First-principles data

Crystal, System, Theory, Remark, Result
hydrolysis of the Si-H bond of Si(GeH3)3-H (a cluster model of SiGe) by water assisted by NH3 in aqueous solution, "3 additional explicit water molecules, 1 M etchant, associative mechanism", ωB97M-V/C-PCM//B3LYP-D4, this method missed its lab check, Δ‡G at 25 °C (greatest increase from the reactants or any preceding local minimum) 108.3 kJ/mol; log10 of the Eyring rate constant per bond (s⁻¹) at 25 °C and 1 M etchant -6.2
amorphous In-Ga-Zn oxide (In:Ga:Zn = 1:2:1), "O atom (neighbours Ga at 1.83 Å (which has 4 O), Ga at 1.85 Å (5 O), Zn at 1.97 Å (4 O), Ga at 2.31 Å (4 O); 3.03 Å from the defect) at an O vacancy (charge 0; the missing O was bonded to 1 In and 2 Ga; nearest metals Ga at 1.5 Å, Ga at 1.6 Å, In at 2.3 Å, Zn at 2.9 Å and Zn at 2.9 Å), 1 eV broadening, energy scale calibrated to ZnO's measured peak", r²SCAN with a full core hole, not checked against measurements; a learned potential made the glass, absolute height of the 1st of 2 peaks in the oxygen K-edge absorption spectrum 1.07 Mb; X-ray absorption cross-section σ at the 2nd of 2 O K-edge peaks 0.53 Mb